Calculated properties

We ran PET-MAD-S 1.6 (machine-learned potential) on AgSbSn$_2$ [P4/mmm] (remark: doubtful: it relaxed to a cell whose proportions differ from the given one's by over 8%) and found that its volume is 24.6 A^3/atom. When BiCo$_4$Mn$_4$Sb$_3$ [P$\bar{4}$3m] (on the lattice of Mn4Rh4BiSb3) is calculated with r2SCAN (remark: doubtful: the cells may be in different spin or electronic states, so their differences needn't come from the stated change), the total magnetic moment per atom is 1.78 μB per atom.